crystal & symmetry & system & theory & energy of formation [eV] \\
\hline
InIrO4 & #14 & Li_i^×, 24-atom cell, from the pure elements & SevenNet-0 (machine-learned potential) & -2.4 \\
Pt14MoV & #123 & neutral antisite vanadium on the Pt sublattice (site 5 of 5), 32-atom cell, from the pure elements & PBEsol & -1.3 \\